Computed values

r2SCAN+rVV10, under hydrostatic pressure predicts that SiTe (Cmc21) has a bulk modulus under hydrostatic pressure of 23 GPa. r2SCAN+U, under hydrostatic pressure predicts that double perovskite MnNiO6Tb2 has a bulk modulus under hydrostatic pressure of 196 GPa. r2SCAN+rVV10, under hydrostatic pressure gives Cs2Te3 (Cmc21) a bulk modulus under hydrostatic pressure of 14 GPa. r2SCAN, under hydrostatic pressure gives Ba3Hf2O7 (I4/mmm) a bulk modulus under hydrostatic pressure of 134 GPa.